[GGA-PBEsol] Pb2Si6CGe7 (space group P3m1), at 1 GPa: relative volume change = -1.369 %
[GGA-PBE] Ga₂NP (space group R3m), at 3 GPa: relative volume change = -2.796 %
[r²SCAN] InPbSi (indium lead silicide) (space group P6₃/mmc), at 0.5 GPa: relative volume change = -0.965 %
[GGA-PBEsol] NaScO₂ (sodium scandium oxide) (space group I4₁/amd), at 4.5 GPa: relative volume change = -3.390 %
[GGA-PBEsol] chalcopyrite copper gallium selenide, at 6 GPa: relative volume change = -6.887 %
[GGA-PBEsol] GaAl₆N₇ (gallium aluminum nitride) (space group R3m), at 5 GPa: relative volume change = -2.354 %
[GGA-PBE] hexagonal InNi₂, at 8 GPa: relative volume change = -5.143 %
[GGA-PBEsol] AsCd₂Li₂N (space group R3m), at 10 GPa: relative volume change = -10.93 %
[r²SCAN] CGeSn₂ (space group P-4m2), at 3 GPa: relative volume change = -3.397 %
[GGA-PBE] LiLaRu₂O₆ (lithium lanthanum ruthenium oxide) (space group P4/mmm), at 20 GPa: relative volume change = -8.681 %
[PBE+D3(BJ)] MoReS3Te (space group P3m1), at 1.5 GPa: relative volume change = -2.946 %
[GGA-PBE] omega-titanium, at 4 GPa: relative volume change = -3.252 %